Computed values

Formula  Symmetry  System  Method  Result
Ca₂SF₂  P-3m1, No. 164  -  SevenNet-l3i5 (machine-learned potential)  volume 17.7 Å³ per atom
manganese(II) selenide  P-3m1, No. 164  under biaxial strain of +2% in the (0001) plane, other dimensions fixed  LDA+U  magnetic moment 0.00 μB per atom